DFT results

Crystal & Space group & Case & Method & Remark & Result \\
\hline
Sn2AuSb2 & C222 & -0.75% [100] uniaxial strain & DFT-PBEsol & - & cell volume per atom 25 Å³/atom \\
SnSiS2Se2 & C2 & +1.5% biaxial strain in the (001) plane & DFT-PBEsol & - & cell volume per atom 27 Å³/atom \\
nitinol & P-6m2 & with the lattice vectors of TiCu & DFT-PBEsol & - & electronic DOS in a window of about ±0.2 eV centered on the Fermi energy 1.640 states/eV per atom; avg. Fermi velocity vF 2.428 10⁵ m/s; highest spin moment of any atom 0.000 Bohr magnetons \\
In3SbBi2 & P3m1 & - & PET-OMAD-S (machine-learned potential) & - & cell volume per atom 37 Å³/atom \\
ordered Hf0.75Zr0.25O2 & Amm2 & (010) in-plane biaxial strain of -1.5% & PET-OMAD-S (machine-learned potential) & - & cell volume per atom 11 Å³/atom \\
InBiSe2Te & R3m & - & PET-OMAD-S+D3(BJ) (machine-learned potential) & - & cell volume per atom 26 Å³/atom \\
InVTe4 & P-6m2 & - & vdW-DF-cx & doubtful: it includes the strain energy of another functional's geometry & formation enthalpy -0.1 eV/atom \\
TaTi & Cmmm & -0.8% [100] uniaxial strain & DFT-PBEsol & without LO-TO splitting & highest Γ-point phonon frequency 169 1/cm \\